We ran DFT-r2SCAN on NbTiBiO6(001) [Pna2_1] and found that its surface energy per unit area is 0.75 J m-2. We ran DFT-r2SCAN on the (001) surface of Ba2Sr2As2O [I4/mmm] and found that its surface energy per unit area is 0.39 J m-2. We ran r²SCAN+U on Mo2CaO4(111) [Fd-3m] and found that its surface energy per unit area is 1.61 J m-2. We ran DFT-r2SCAN on SnCuLa3S7(10-12) [P6_3] and found that its surface energy per unit area is 0.65 J m-2. We ran DFT-r2SCAN on CuHf2N(10-12) [P6_3/mmc] and found that its surface energy per unit area is 1.73 J m-2. We ran DFT-r2SCAN on In2Pd2Y(001) [P2_1/m] and found that its surface energy per unit area is 1.06 J m-2. When Sn2BaP2(001) [P4_2mc] is calculated with r²SCAN+rVV10 (remark: may be polar), the surface energy per unit area is 0.70 J m-2. We ran DFT-r2SCAN on CoFeSi(210) [Pnma] and found that its surface energy per unit area is 1.83 J m-2.